Simulation summary

compound  space group  theory  result
WFe5  P4/mmm  DFT (r2SCAN)  magnetic moment on the tungsten atom -0.35 μ_B
rhombohedral YSc3Fe8  #160  DFT (r2SCAN)  magnetic moment on the yttrium atom -0.52 μ_B
rhombohedral PaHI2  #160  r2SCAN+rVV10  magnetic moment on the protactinium atom 1.19 μ_B
trigonal EuSnSbO6  #149  DFT (r2SCAN)  magnetic moment on the europium atom 5.97 μ_B
BaZnAm2O5  I4/mcm  DFT (r2SCAN)  magnetic moment on the americium atom 5.35 μ_B
LiMnF4·H2O  Pnma  r2SCAN+U  magnetic moment on the manganese atom 3.29 μ_B
orthorhombic cerium diantimonide (CeSb2)  #64  r2SCAN+rVV10  magnetic moment on the cerium atom 0.88 μ_B
trigonal CaPt2O6  #162  DFT (r2SCAN)  magnetic moment on the platinum atom 0.31 μ_B; magnetic moment on the oxygen atom 0.19 μ_B
monoclinic NiRh  #12  DFT (r2SCAN)  magnetic moment on the nickel atom 0.98 μ_B; magnetic moment on the rhodium atom 0.78 μ_B
Cs2PdAuO4  Amm2  DFT (r2SCAN)  magnetic moment on the palladium atom 0.33 μ_B; magnetic moment on the gold atom 0.06 μ_B
CrPt12Sn3  P4/mmm  DFT (r2SCAN)  magnetic moment on the chromium atom 3.21 μ_B
orthorhombic La3CoSn2  #62  DFT (r2SCAN)  magnetic moment on the cobalt atom 1.57 μ_B